DFT results

Q: What does DFT (PBEsol) give for trigonal Ce₂ZrO₆ (10-10) [P-3m1] (film 13.2 angstroms in thickness) (remark: doubtful: it includes the strain energy of another functional's geometry)?
A: The specific surface energy is 1.40 J/m2.

Q: What does PET-OMat-S (machine-learned potential) give for the (010) surface of Pb3Sn2S5 [C2/m] (4.2 Å film)?
A: The specific surface energy is 0.13 J/m2.